DFT results

gas-phase reaction IrCl(PF3)2 + H2 → IrH(PF3)2 + HCl; ωB97M(2)//PBE0-D3(BJ) (remark: not checked against measurements; the saddle lies below the separated products; oxidative addition wasn't searched); enthalpy of activation at 298 K (one step, relative to separated reactants): 32.5 kJ mol⁻¹